First-principles data

| crystal | symmetry | method | birefringence | optical refractive index |
|---|---|---|---|---|
| BaMgSe2 | Cmc21 | r2SCAN, of the electrons alone, at long wavelengths | 0.062 | 2.138 |
| Ba4OI6 | P63mc | r2SCAN, of the electrons alone, at long wavelengths | 0.007 | 1.961 |